Relaxed structures from a DFT study of these cases:
- H2O adsorbed on a full inhibitor layer of aniline (bound by aniline → C6H6N* + H*; 4.5 per nm²) on bare C54-TiSi2(001)
- the reaction C6H6N* + H2O → aniline + OH* at a full inhibitor layer of aniline (bound by aniline → C6H6N* + H*; 4.5 per nm²) on bare C54-TiSi2(001)

They can include metastable forms and reference structures, such as a clean host or a free molecule. Learned potentials proposed many of the starting structures, and made any amorphous part.

A slab (C42H51N7OSi64Ti32), relaxed in r2SCAN+rVV10 with the first 48 atoms held:
197
Lattice="12.5473 0 0 -1.763 12.492 0 0 0 30" pbc="T T F"
Si 4.962 0.254 6
Ti 2.242 0.781 6
Si 12.07 1.307 6
Si 9.447 1.816 6
Ti 6.727 2.342 6
Si 4.008 2.869 6
Si 1.384 3.377 6
Ti 11.212 3.904 6
Si 8.493 4.43 6
Si 5.869 4.939 6
Ti 3.15 5.465 6
Si 0.43 5.992 6
Si 10.354 6.5 6
Ti 7.634 7.027 6
Si 4.915 7.553 6
Si 2.292 8.062 6
Ti -0.428 8.588 6
Si 9.4 9.115 6
Si 6.776 9.623 6
Ti 4.057 10.15 6
Si 1.338 10.676 6
Si -1.286 11.184 6
Ti 8.542 11.711 6
Si 5.822 12.238 6
Ti 0 0 8.127
Si 9.828 0.527 8.127
Si 7.204 1.035 8.127
Ti 4.485 1.562 8.127
Si 1.765 2.088 8.127
Si 11.689 2.596 8.127
Ti 8.97 3.123 8.127
Si 6.25 3.65 8.127
Si 3.627 4.158 8.127
Ti 0.907 4.684 8.127
Si 10.735 5.211 8.127
Si 8.112 5.719 8.127
Ti 5.392 6.246 8.127
Si 2.673 6.773 8.127
Si 0.049 7.281 8.127
Ti 9.877 7.808 8.127
Si 7.158 8.334 8.127
Si 4.534 8.842 8.127
Ti 1.815 9.369 8.127
Si -0.905 9.896 8.127
Si 9.019 10.404 8.127
Ti 6.299 10.931 8.127
Si 3.58 11.457 8.127
Si 0.956 11.965 8.127
Ti 3.617 7.823 10.209
Ti 0.034 10.927 10.242
Si 3.567 0.506 10.266
Si 0.91 1.067 10.279
Ti 10.749 1.555 10.264
Si 8.034 2.072 10.264
Si 5.367 2.633 10.291
Ti 2.669 3.149 10.332
Si -0.04 3.633 10.297
Si 9.872 4.174 10.268
Ti 7.171 4.679 10.314
Si 4.434 5.215 10.326
Si 1.862 5.772 10.272
Ti -0.861 6.222 10.327
Si 8.975 6.741 10.259
Si 6.294 7.307 10.275
Si 0.907 8.318 10.292
Si 10.811 8.838 10.268
Ti 8.107 9.378 10.308
Si 5.407 9.84 10.279
Si 2.736 10.405 10.271
Si 9.888 11.426 10.271
Si 7.202 11.977 10.319
Ti 4.507 12.477 10.259
Si 11.125 0.233 12.33
Si 5.795 1.391 12.29
Si 3.203 1.697 12.333
Si 10.324 2.991 12.31
Si 7.733 3.25 12.334
Si 4.009 6.552 12.324
Si 11.149 7.637 12.317
Si 8.493 7.903 12.29
Si 3.138 9.16 12.332
Si 0.578 9.586 12.326
Si 4.863 11.077 12.3
Si -0.324 12.258 12.324
Si 6.565 5.98 12.395
Si 7.861 10.731 12.436
Si 2.195 4.56 12.451
Si -0.341 4.921 12.51
Ti 8.445 0.756 12.617
Ti 0.411 2.294 12.599
Ti 4.886 3.845 12.627
Ti 9.341 5.455 12.561
Ti 1.391 7.094 12.646
Ti 5.785 8.482 12.641
Ti 10.484 10.152 12.587
Ti 2.288 11.689 12.564
H -1.022 11.514 13.517
H 5.579 11.711 13.517
H 11.804 0.93 13.553
H 6.132 5.088 13.626
H 3.064 4.148 13.67
H 7.386 10.338 13.803
H -0.665 5.208 13.962
N 8.939 0.619 14.55
N 0.716 2.727 14.514
N 8.914 5.49 14.493
N 10.062 9.907 14.516
N 2.646 11.671 14.483
N 1.41 7.185 14.599
N 5.794 8.445 14.621
H 9.737 8.945 14.597
H 3.478 12.252 14.62
H 9.812 0.118 14.699
H 0.059 3.499 14.662
H 8.298 6.282 14.671
O 4.954 3.387 14.781
H 2.389 7.43 14.773
H 10.532 3.411 14.919
H 4.477 6.134 14.864
H 6.222 9.339 14.873
H 2.595 0.877 15.031
H 6.913 2.21 15.112
H 11.32 6.932 15.065
H 4.238 2.894 15.224
H 0.321 10.587 15.192
H -1.685 12.39 15.23
H 5.312 4.029 15.412
C 1.448 2.597 15.671
C 9.042 4.768 15.667
C 2.369 11.034 15.683
C 8.27 0.684 15.755
C 2.428 1.597 15.825
C 9.958 3.714 15.787
C 4.892 6.506 15.795
C 0.792 7.018 15.824
C 5.568 7.741 15.784
C 10.024 10.472 15.775
C 7.195 1.566 15.934
C -0.599 6.875 15.947
C 1.086 10.543 15.96
C 10.474 11.779 16.036
H 4.356 11.31 16.466
H 0.473 4.255 16.655
H 7.551 5.917 16.717
H 9.183 8.707 16.681
C 3.354 10.951 16.68
H 7.741 11.702 16.728
C 1.223 3.476 16.752
C 8.273 5.11 16.795
C 6.906 12.384 16.848
H 2.626 7.178 16.931
C 9.539 9.718 16.863
C 3.132 1.476 17.017
C 10.127 3.058 16.995
H 4.109 4.893 16.975
C 4.695 5.809 16.98
C 1.561 6.998 17
C 6.012 8.247 17.024
H 6.512 9.211 17.047
H 3.853 0.674 17.125
H 10.839 2.243 17.058
C 6.567 1.672 17.164
C 11.373 6.666 17.192
C 0.779 10.067 17.224
H 5.765 2.389 17.297
H 10.301 6.537 17.266
C 10.478 12.281 17.329
H -0.225 9.713 17.429
H 0.092 0.783 17.505
C 1.937 3.347 17.931
C 3.04 10.462 17.938
C 8.451 4.45 18
C 2.899 2.35 18.077
C 9.388 3.427 18.113
C 9.534 10.233 18.148
C 6.263 12.489 18.07
C 6.972 0.89 18.242
C 5.163 6.309 18.191
C 0.979 6.78 18.235
C 5.815 7.54 18.199
C 1.746 10.043 18.225
C -0.396 6.597 18.342
C 10.011 11.518 18.394
H 1.735 4.039 18.741
H 3.812 10.422 18.699
H 7.847 4.737 18.853
H 6.599 11.874 18.898
H 3.447 2.241 19.005
H 9.168 9.62 18.964
H 9.522 2.904 19.052
H 5.001 5.76 19.11
H 1.607 6.769 19.12
H 6.171 7.959 19.134
H 6.477 0.981 19.202
H 1.493 9.675 19.212
H -0.86 6.418 19.304
H 10.022 11.918 19.401

A slab (C42H51N7OSi64Ti32), relaxed in r2SCAN+rVV10 with the first 48 atoms held:
197
Lattice="12.5473 0 0 -1.763 12.492 0 0 0 30" pbc="T T F"
Si 4.962 0.254 6
Ti 2.242 0.781 6
Si 12.07 1.307 6
Si 9.447 1.816 6
Ti 6.727 2.342 6
Si 4.008 2.869 6
Si 1.384 3.377 6
Ti 11.212 3.904 6
Si 8.493 4.43 6
Si 5.869 4.939 6
Ti 3.15 5.465 6
Si 0.43 5.992 6
Si 10.354 6.5 6
Ti 7.634 7.027 6
Si 4.915 7.553 6
Si 2.292 8.062 6
Ti -0.428 8.588 6
Si 9.4 9.115 6
Si 6.776 9.623 6
Ti 4.057 10.15 6
Si 1.338 10.676 6
Si -1.286 11.184 6
Ti 8.542 11.711 6
Si 5.822 12.238 6
Ti 0 0 8.127
Si 9.828 0.527 8.127
Si 7.204 1.035 8.127
Ti 4.485 1.562 8.127
Si 1.765 2.088 8.127
Si 11.689 2.596 8.127
Ti 8.97 3.123 8.127
Si 6.25 3.65 8.127
Si 3.627 4.158 8.127
Ti 0.907 4.684 8.127
Si 10.735 5.211 8.127
Si 8.112 5.719 8.127
Ti 5.392 6.246 8.127
Si 2.673 6.773 8.127
Si 0.049 7.281 8.127
Ti 9.877 7.808 8.127
Si 7.158 8.334 8.127
Si 4.534 8.842 8.127
Ti 1.815 9.369 8.127
Si -0.905 9.896 8.127
Si 9.019 10.404 8.127
Ti 6.299 10.931 8.127
Si 3.58 11.457 8.127
Si 0.956 11.965 8.127
Ti 3.621 7.819 10.223
Ti 0.031 10.927 10.244
Ti 4.51 12.477 10.25
Si 3.57 0.5 10.259
Si 0.909 1.071 10.279
Ti 10.747 1.56 10.268
Si 8.032 2.079 10.262
Si 5.37 2.627 10.294
Ti 2.667 3.145 10.328
Si -0.04 3.636 10.299
Si 9.875 4.178 10.272
Ti 7.173 4.677 10.308
Si 4.439 5.198 10.312
Si 1.864 5.763 10.27
Ti -0.858 6.222 10.328
Si 8.977 6.738 10.262
Si 6.297 7.293 10.279
Si 0.911 8.316 10.289
Si 10.81 8.835 10.269
Ti 8.104 9.381 10.314
Si 5.409 9.841 10.282
Si 2.731 10.414 10.261
Si 9.884 11.429 10.27
Si 7.203 11.981 10.324
Si 11.125 0.237 12.337
Si 5.787 1.365 12.287
Si 3.183 1.678 12.319
Si 10.322 2.998 12.318
Si 7.728 3.264 12.328
Si 4.032 6.499 12.312
Si 11.147 7.632 12.32
Si 8.476 7.9 12.288
Si 3.13 9.196 12.316
Si 0.578 9.578 12.324
Si 4.863 11.093 12.294
Si -0.339 12.257 12.323
Si 2.208 4.556 12.45
Si 6.56 5.945 12.414
Si 7.871 10.737 12.445
Si -0.332 4.934 12.514
Ti 8.444 0.781 12.611
Ti 0.405 2.295 12.606
Ti 4.869 3.819 12.639
Ti 9.35 5.464 12.576
Ti 1.415 7.088 12.63
Ti 5.768 8.468 12.621
Ti 10.487 10.152 12.585
Ti 2.281 11.689 12.564
H -1.017 11.509 13.526
H 5.579 11.709 13.519
H 11.802 0.941 13.557
H 6.169 5.028 13.639
H 3.091 4.145 13.673
H 7.402 10.377 13.822
H -0.641 5.233 13.969
N 0.724 2.737 14.517
N 8.976 5.549 14.519
N 10.034 9.902 14.505
N 2.61 11.667 14.489
N 8.927 0.69 14.554
N 1.544 7.186 14.58
N 5.724 8.504 14.592
H 9.711 8.939 14.582
H 3.458 12.227 14.605
H 9.681 0.024 14.709
H 0.084 3.525 14.654
H 8.337 6.327 14.674
H 2.545 7.348 14.725
O 4.881 3.273 14.769
H 6.004 9.463 14.813
H 4.797 6.014 14.901
H 10.577 3.465 14.968
H 2.538 0.84 15.085
H 5.621 2.731 15.098
H 4.078 2.851 15.134
H 11.461 7.054 15.104
H 7.393 2.743 15.177
H 0.287 10.57 15.2
H -1.722 12.383 15.233
C 1.473 2.631 15.666
C 9.181 4.912 15.728
C 2.316 11.081 15.708
C 8.285 0.891 15.755
C 2.419 1.603 15.846
C 5.092 6.498 15.823
C 0.949 7.084 15.822
C 5.57 7.819 15.782
C 9.944 10.479 15.756
C 10.08 3.844 15.854
C 7.416 1.98 15.953
C -0.444 7.003 15.976
C 1.038 10.578 15.984
C 10.397 11.783 16.027
H 4.277 11.445 16.52
H 0.587 4.373 16.588
H 9.036 8.733 16.636
C 1.31 3.571 16.706
C 3.281 11.065 16.73
H 7.464 11.71 16.729
C 8.516 0.03 16.845
H 7.771 6.147 16.795
C 9.405 9.737 16.828
C 8.491 5.338 16.878
H 2.819 7.173 16.88
C 3.16 1.525 17.021
H 4.567 4.813 17.021
C 4.965 5.822 17.026
C 1.746 7.06 16.98
C 5.899 8.432 17.008
H 6.257 9.458 17.003
H 3.865 0.713 17.149
C 10.303 3.249 17.085
C 6.775 2.167 17.17
H 10.994 2.417 17.151
C 11.549 6.861 17.239
H 6.147 3.039 17.315
H 10.475 6.785 17.34
C 0.715 10.154 17.261
C 10.362 12.289 17.316
H -0.013 0.785 17.502
H -0.285 9.79 17.463
C 2.057 3.482 17.867
C 2.992 2.463 18.035
C 2.953 10.625 18.001
C 7.87 0.225 18.054
C 8.721 4.738 18.104
C 9.36 10.258 18.11
C 6.976 1.279 18.222
C 9.637 3.696 18.221
C 5.302 6.435 18.228
C 1.183 6.909 18.232
C 5.767 7.748 18.206
C 1.662 10.189 18.281
C -0.196 6.795 18.374
C 9.847 11.537 18.368
H 1.907 4.225 18.641
H 3.709 10.638 18.779
H 3.573 2.39 18.947
H 8.953 9.655 18.913
H 6.309 12.037 18.875
H 8.172 5.085 18.973
H 1.83 6.894 19.103
H 6.025 8.25 19.133
H 6.471 1.429 19.169
H 9.812 3.221 19.179
H 5.195 5.903 19.165
H 1.397 9.857 19.277
H -0.647 6.668 19.351
H 9.83 11.941 19.373

A slab (C36H44N6OSi64Ti32), relaxed in r2SCAN+rVV10 with the first 48 atoms held:
183
Lattice="12.5473 0 0 -1.763 12.492 0 0 0 30" pbc="T T F"
Si 4.962 0.254 6
Ti 2.242 0.781 6
Si 12.07 1.307 6
Si 9.447 1.816 6
Ti 6.727 2.342 6
Si 4.008 2.869 6
Si 1.384 3.377 6
Ti 11.212 3.904 6
Si 8.493 4.43 6
Si 5.869 4.939 6
Ti 3.15 5.465 6
Si 0.43 5.992 6
Si 10.354 6.5 6
Ti 7.634 7.027 6
Si 4.915 7.553 6
Si 2.292 8.062 6
Ti -0.428 8.588 6
Si 9.4 9.115 6
Si 6.776 9.623 6
Ti 4.057 10.15 6
Si 1.338 10.676 6
Si -1.286 11.184 6
Ti 8.542 11.711 6
Si 5.822 12.238 6
Ti 0 0 8.127
Si 9.828 0.527 8.127
Si 7.204 1.035 8.127
Ti 4.485 1.562 8.127
Si 1.765 2.088 8.127
Si 11.689 2.596 8.127
Ti 8.97 3.123 8.127
Si 6.25 3.65 8.127
Si 3.627 4.158 8.127
Ti 0.907 4.684 8.127
Si 10.735 5.211 8.127
Si 8.112 5.719 8.127
Ti 5.392 6.246 8.127
Si 2.673 6.773 8.127
Si 0.049 7.281 8.127
Ti 9.877 7.808 8.127
Si 7.158 8.334 8.127
Si 4.534 8.842 8.127
Ti 1.815 9.369 8.127
Si -0.905 9.896 8.127
Si 9.019 10.404 8.127
Ti 6.299 10.931 8.127
Si 3.58 11.457 8.127
Si 0.956 11.965 8.127
Si 5.396 2.605 10.248
Si 9.89 4.144 10.232
Ti 3.606 7.821 10.241
Si 3.568 0.509 10.261
Si 0.906 1.086 10.278
Ti 10.755 1.565 10.277
Si 8.048 2.068 10.264
Ti 2.686 3.135 10.31
Si -0.002 3.63 10.279
Ti 7.193 4.676 10.282
Si 4.432 5.219 10.263
Si 1.834 5.747 10.281
Ti 11.653 6.255 10.284
Si 8.938 6.794 10.275
Si 6.299 7.284 10.28
Si 0.905 8.305 10.297
Si 10.809 8.853 10.277
Si 5.416 9.846 10.275
Si 2.718 10.425 10.255
Ti 0.036 10.927 10.266
Si 9.883 11.431 10.282
Si 7.219 11.945 10.349
Ti 4.518 12.486 10.266
Ti 8.104 9.347 10.439
Si 5.802 1.424 12.291
Si 3.231 1.72 12.326
Si 10.305 3.007 12.334
Si 7.743 3.292 12.32
Ti 9.389 5.414 12.33
Si 4.039 6.451 12.293
Si 10.974 7.61 12.313
Si 3.056 9.222 12.314
Si 0.555 9.527 12.344
Si 4.86 11.075 12.29
Si -0.299 12.315 12.321
Si 11.151 0.257 12.356
Ti 4.945 3.88 12.433
Si -0.431 4.954 12.352
Si 6.624 5.946 12.42
Si 2.396 4.509 12.455
Ti 8.441 0.783 12.616
Ti 0.457 2.356 12.607
Ti 5.635 8.463 12.571
Ti 10.551 10.234 12.63
Si 7.916 10.743 12.557
Ti 2.294 11.704 12.556
Ti 1.32 6.976 12.674
Si 8.388 7.786 12.675
H -0.931 11.589 13.55
H 5.628 11.709 13.483
H 11.849 1.003 13.55
H 6.094 4.945 13.621
H 0.032 5.674 13.641
H 3.433 4.002 13.669
H 7.472 10.489 13.964
O 8.513 7.851 14.373
N 0.805 2.865 14.486
N 5.556 8.579 14.543
N 10.15 10.128 14.533
N 2.638 11.743 14.479
N 8.807 0.848 14.561
H 0.188 3.674 14.595
N 1.515 7.193 14.627
H 9.727 9.193 14.598
H 3.418 12.387 14.628
H 9.683 0.37 14.769
H 7.654 7.996 14.798
H 5.734 9.564 14.753
H 4.612 6.104 14.879
H 11.388 7.04 14.881
H 2.476 7.443 14.863
H 6.678 2.422 14.961
H 2.591 0.954 15.093
H 0.349 10.56 15.158
H 0.123 0.122 15.255
C 8.119 1.026 15.747
C 1.432 2.672 15.702
C 5.448 7.888 15.743
C 2.362 11.119 15.687
C 6.997 1.867 15.836
C 4.963 6.571 15.792
C -0.605 6.918 15.805
C 0.798 7.023 15.799
C 10.048 10.707 15.782
C 2.355 1.633 15.904
C 1.101 10.56 15.94
C 10.478 12.018 16.049
H 4.301 11.543 16.525
H 0.427 4.337 16.638
H 9.176 8.945 16.663
C 3.321 11.113 16.713
C 1.136 3.527 16.781
C 8.541 0.36 16.914
H 6.217 9.511 16.937
C 9.51 9.959 16.851
H 7.648 12.205 16.866
C 6.33 2.03 17.041
H 4.496 4.873 17
C 4.904 5.878 16.991
H 10.168 6.624 16.956
C 11.249 6.705 16.987
C 1.462 6.962 17.036
C 5.853 8.487 16.951
C 2.938 1.45 17.147
H 5.468 2.684 17.083
H 2.54 7.081 17.06
C 0.792 10.075 17.199
C 12.163 0.05 17.33
H 3.628 0.629 17.294
H -0.197 9.673 17.385
H -0.026 1.057 17.51
C 1.736 3.342 18.014
C 3.008 10.609 17.965
C 7.868 0.532 18.112
C 5.795 7.784 18.144
C 9.436 10.493 18.127
C 6.754 1.365 18.187
C 2.639 2.301 18.208
C 5.323 6.475 18.176
C -0.623 6.613 18.201
C 0.762 6.759 18.212
C 1.736 10.107 18.222
C 9.885 11.787 18.378
H 3.76 10.625 18.746
H 1.489 4.016 18.826
H 9.032 9.888 18.932
H 8.221 0.01 18.995
H 6.225 1.496 19.123
H 5.275 5.929 19.11
H 11.378 6.451 19.122
H 1.306 6.72 19.149
H 6.115 8.268 19.06
H 3.098 2.144 19.177
H 1.481 9.731 19.205
H 9.835 12.203 19.377
